Calculated properties

ωB97X-D3(BJ) gives the gas-phase abstraction Co(EtCp)2 + CH3 → Co(cyclo[C(CHCH3)CHCHCHCH])(EtCp) + CH4 a ΔrS(298 K, 1 bar) of 6.9 J/(mol K) and a ZPE contribution to the enthalpy of reaction of 6.1 kJ/mol.
ωB97X-D3(BJ) predicts that the gas-phase ligand exchange Ni(CH2CHCH2)2 + SiCl(CH3)3 → Ni(CH2CHCH2)Cl + Si(CH2CHCH2)(CH3)3 has a ΔrS(298 K, 1 bar) of 47.5 J/(mol K) and a ZPE contribution to the enthalpy of reaction of -1.4 kJ/mol.
ωB97X-D3(BJ) predicts that the gas-phase abstraction Ru(EtCp)(dmpd) + F → Ru(cyclo[C(CH2CH2)CHCHCHCH])(dmpd) + HF (dmpd: 2,4-dimethylpentadienyl) has a ΔrS(298 K, 1 bar) of 11.1 J/(mol K) and a ZPE contribution to the enthalpy of reaction of -9.8 kJ/mol.
ωB97X-D3(BJ) predicts that the protolysis reaction InF₃(g) + (CH₃)₂NNH₂(g) → In(CH₃N(CH₃)NH)F₂(g) + HF(g) has a ΔrS(298 K, 1 bar) of -19.5 J/(mol K) and a ZPE contribution to the enthalpy of reaction of -8.7 kJ/mol.
ωB97X-D3(BJ) gives the gas-phase protolysis Cu(hfac)(cod) + CH3OH → Cu(CH3O)(cod) + Hhfac (Hhfac: hexafluoroacetylacetone (enol), cod: 1,5-cyclooctadiene, hfac: hexafluoroacetylacetonate) a ΔrS(298 K, 1 bar) of 29.9 J/(mol K) and a ZPE contribution to the enthalpy of reaction of 0.4 kJ/mol.
ωB97X-D3(BJ) gives the gas-phase ligand-exchange reaction MoOCl₃ + SiH₂Cl₂ → MoH(O)Cl₂ + SiHCl₃ a ΔrS(298 K, 1 bar) of -6.1 J/(mol K) and a ZPE contribution to the enthalpy of reaction of -1.2 kJ/mol.
ωB97X-D3(BJ) gives the gas-phase formation of Ti(CH₃O)₃F and HF from Ti(CH₃O)₂F₂ and CH₃OH by protonolysis a ΔrS(298 K, 1 bar) of -30.6 J/(mol K) and a ZPE contribution to the enthalpy of reaction of -6.2 kJ/mol.
ωB97X-D3(BJ) predicts that the gas-phase formation of Mo(NH₂)₃Cl₂ and HCl from Mo(NH₂)₂Cl₃ and NH₃ by protonolysis has a ΔrS(298 K, 1 bar) of -7.8 J/(mol K) and a ZPE contribution to the enthalpy of reaction of -7.9 kJ/mol.
ωB97X-D3(BJ) gives the gas-phase abstraction ScCp2Cl + GeH3 → ScCp2 + GeH3Cl a ΔrS(298 K, 1 bar) of 4.4 J/(mol K) and a ZPE contribution to the enthalpy of reaction of 0.4 kJ/mol.
ωB97X-D3(BJ) predicts that the gas-phase abstraction Al(CH3CH(CH3)O)(CH3)2 + F → Al(CH3C(CH3)O)(CH3)2 + HF has a ΔrS(298 K, 1 bar) of 21.1 J/(mol K) and a ZPE contribution to the enthalpy of reaction of -12.3 kJ/mol.
ωB97X-D3(BJ) gives the gas-phase protolysis of the titanium complex Ti(CH₃CH(CH₃)O)4 by HI to give Ti(CH₃CH(CH₃)O)3I + CH₃CH(CH₃)OH a ΔrS(298 K, 1 bar) of 33.1 J/(mol K) and a ZPE contribution to the enthalpy of reaction of 14.1 kJ/mol.
ωB97X-D3(BJ) gives the gas-phase reaction Hf(CH3O)(MeCp)2(CH3) + cyclo[NHSiH2NHSiH2] → Hf(NHSiH2NHSiH2(cyclo[C(CH3)CHCHCHCH]))(CH3O)(MeCp)(CH3) (second reactant: a molecular model of a silazane ring of two Si; surface modeled: silicon nitride) (remark: the new group bends back onto the metal, which a surface may not allow; a structure keeps a stray imaginary mode) a ΔrS(298 K, 1 bar) of -171.3 J/(mol K) and a ZPE contribution to the enthalpy of reaction of 2.0 kJ/mol.
ωB97X-D3(BJ) gives the gas-phase ligand-exchange reaction WH₃F₃ + SiH₄ → WH₄F₂ + SiH₃F a ΔrS(298 K, 1 bar) of 5.9 J/(mol K) and a ZPE contribution to the enthalpy of reaction of 8.0 kJ/mol.
ωB97X-D3(BJ) predicts that the gas-phase oxidative addition of GeH₄ to Ru(CO)₄ to form RuH(GeH₃)(CO)₄ has a ΔrS(298 K, 1 bar) of -149.1 J/(mol K) and a ZPE contribution to the enthalpy of reaction of 8.7 kJ/mol.
ωB97X-D3(BJ) predicts that the gas-phase protolysis MoH(CH3O)Cp2 + CH3OH → Mo(CH3O)2Cp2 + H2 has a ΔrS(298 K, 1 bar) of -54.8 J/(mol K) and a ZPE contribution to the enthalpy of reaction of -18.6 kJ/mol.
ωB97X-D3(BJ) predicts that the gas-phase formation of GeI₄ and H₂ from GeHI₃ and HI by protonolysis has a ΔrS(298 K, 1 bar) of -44.3 J/(mol K) and a ZPE contribution to the enthalpy of reaction of -7.0 kJ/mol.
ωB97X-D3(BJ) gives the gas-phase silylation Ga(CH3)3 + Si2Cl6 → Ga(SiCl3)(CH3)2 + SiCl3CH3 a ΔrS(298 K, 1 bar) of 21.0 J/(mol K) and a ZPE contribution to the enthalpy of reaction of 3.4 kJ/mol.
ωB97X-D3(BJ) gives the gas-phase abstraction Sn(CH3)4 + CH3 → Sn(CH2)(CH3)3 + CH4 a ΔrS(298 K, 1 bar) of 25.2 J/(mol K) and a ZPE contribution to the enthalpy of reaction of 3.4 kJ/mol.
ωB97X-D3(BJ) gives the gas-phase ligand exchange SiHCl3 + Si(CH3)3(N(CH3)2) → SiHCl2N(CH3)2 + SiCl(CH3)3 a ΔrS(298 K, 1 bar) of 6.4 J/(mol K) and a ZPE contribution to the enthalpy of reaction of 1.5 kJ/mol.
ωB97X-D3(BJ) gives the gas-phase abstraction Co(Me-amd)2 + H → Co(CH3NC(CH3)NCH2)(Me-amd) + H2 (Me-amd: N,N'-dimethylacetamidinate) (remark: spin-contaminated) a ΔrS(298 K, 1 bar) of 16.1 J/(mol K) and a ZPE contribution to the enthalpy of reaction of -5.7 kJ/mol.
ωB97X-D3(BJ) gives the gas-phase formation of PtF₄I₂ and HF from PtF₅I and HI by protonolysis a ΔrS(298 K, 1 bar) of 1.4 J/(mol K) and a ZPE contribution to the enthalpy of reaction of 2.8 kJ/mol.
ωB97X-D3(BJ) gives the gas-phase ligand exchange NbH3F2 + AlH3 → NbH4F + AlH2F a ΔrS(298 K, 1 bar) of 24.2 J/(mol K) and a ZPE contribution to the enthalpy of reaction of -1.4 kJ/mol.
ωB97X-D3(BJ) predicts that the gas-phase formation of AlH₂Cl and CH₄ from AlH(CH₃)Cl and H₂ by protonolysis has a ΔrS(298 K, 1 bar) of 1.0 J/(mol K) and a ZPE contribution to the enthalpy of reaction of 14.6 kJ/mol.
ωB97X-D3(BJ) gives the gas-phase ligand exchange NbCp(CO)4 + AlH3 → NbH(CO)4 + AlH2Cp a ΔrS(298 K, 1 bar) of 48.9 J/(mol K) and a ZPE contribution to the enthalpy of reaction of 0.4 kJ/mol.
PBE0-D3(BJ) predicts that the gas-phase reaction TiCpCl3 → TiCpCl2 + Cl has a ΔS_rxn at 298 K and 1 bar of 141 J/(mol K).
ωB97X-D3(BJ) predicts that the gas-phase silylation Zr(N(CH3)2)4 + Si2H6 → Zr(N(CH3)2)3(SiH3) + SiH3N(CH3)2 has a ΔrS(298 K, 1 bar) of 9.6 J/(mol K) and a ZPE contribution to the enthalpy of reaction of 6.4 kJ/mol.
ωB97X-D3(BJ) predicts that the gas-phase formation of BBr₂OC(CH₃)(O) and HBr from BBr₃ and CH₃C(O)OH by protonolysis has a ΔrS(298 K, 1 bar) of -8.5 J/(mol K) and a ZPE contribution to the enthalpy of reaction of -11.2 kJ/mol.
ωB97X-D3(BJ) predicts that the gas-phase reaction MoO2Br2 + Si(OSiH3)3 → MoOBr2 + Si(O)(OSiH3)3 (second reactant: a molecular model of an E′ centre, which is a threefold Si with an unpaired electron; surface modeled: silica) (remark: the pair has a much lower bound form, so the molecule may stay on the site instead) has a ΔrS(298 K, 1 bar) of 29.9 J/(mol K).
ωB97X-D3(BJ) predicts that the gas-phase ligand exchange TiHF3 + SiH4 → TiH2F2 + SiH3F has a ΔrS(298 K, 1 bar) of 17.0 J/(mol K) and a ZPE contribution to the enthalpy of reaction of -1.4 kJ/mol.
ωB97X-D3(BJ) gives the gas-phase ligand-exchange reaction RhCl₃ + SiH₂I₂ → RhCl₂I + SiH₂ClI (remark: a ground state's spin is unsure) a ΔrS(298 K, 1 bar) of 17.8 J/(mol K) and a ZPE contribution to the enthalpy of reaction of 0.4 kJ/mol.
ωB97X-D3(BJ) predicts that the gas-phase oxidative addition of CH₃OH to RuCl₂(CO)₂ to form RuH(CH₃O)Cl₂(CO)₂ has a ΔrS(298 K, 1 bar) of -166.2 J/(mol K) and a ZPE contribution to the enthalpy of reaction of -1.5 kJ/mol.
ωB97X-D3(BJ) gives the gas-phase abstraction Ru(dmbd)(CO)3 + O → Ru(CH3C(CH2)C(CH2)CH2)(CO)3 + OH (dmbd: 2,3-dimethylbutadiene) a ΔrS(298 K, 1 bar) of 29.5 J/(mol K) and a ZPE contribution to the enthalpy of reaction of -14.2 kJ/mol.